Computed values

KNa2CrO4 (I-42m), Sr_K, substitution level 1/4 by r2SCAN → unit cell dimension a 5.728 Å, cell parameter along the c axis 7.062 Å, average bond length at the dopant site (8 nearest neighbors) 2.688 Å, change in cell volume per atom -1.590 %